First-principles data

Zn→Al substitution (Zn in place of Al) at the Σ3 (111)[1-10] symmetric tilt GB in CsCl-structure RuAl, solute concentration at the boundary of 1 atom/0.62 nm² / r²SCAN (remark: not checked against measurements) / energy change on moving the solute from a substitutional site in bulk RuAl to the most stable segregation site: -0.70 eV
Ru substituting for Al at the coincidence interface of RuAl(110) with O-terminated α-quartz SiO2(0001), substituting on the most open Al site, one antisite atom per 1.26 nm², matched at 10:6 surface cells, rotated by 0°, SiO2 strained by 1.1% and -1% / r²SCAN (remark: not checked against measurements; an idealized interface, with no sites tried inside the SiO2; the partner has distorted; the host has moments that may be an artifact; the interface was relaxed in a higher electronic state) / segregation energy relative to a substitutional site in bulk RuAl (negative = favorable segregation): 0.39 eV
Ni substituting for Al at the RuAl(110)/Si-terminated 3C-SiC(111) coincidence interface, solute replacing the most open Al atom, one per 1.64 nm², 13:20 surface-cell coincidence, 16.1° rotation, strain on SiC 0.8% and -1.3% / r²SCAN (remark: not checked against measurements; an idealized interface, with no sites tried inside the SiC) / segregation energy relative to a substitutional site in bulk RuAl (negative = favorable segregation): -0.12 eV
P_Ru substitutional defect at the coincidence-site interface of RuAl(110) and Ta-terminated WC-structured TaN(0001), substituting for Ru 3.4 Å from the interface plane, one solute atom per 1.51 nm², matched at 6:10 surface cells, rotated by 24.7°, TaN strained by 1.6% and -0.5% / r²SCAN (remark: not checked against measurements; an idealized interface, with no sites tried inside the TaN; a lower, rearranged form isn't counted) / segregation energy relative to a substitutional site in bulk RuAl (negative = favorable segregation): -0.19 eV
Mn substituting for Al at the RuAl(110)/N-terminated TiN(111) coincidence interface, substituting for Al 3.0 Å from the interface plane, one solute atom per 1.64 nm², matched at 13:21 surface cells, rotated by 11.3°, TiN strained by 1.7% and -1.2% / r²SCAN (remark: not checked against measurements; an idealized interface, with no sites tried inside the TiN) / segregation energy relative to a substitutional site in bulk RuAl (negative = favorable segregation): -0.12 eV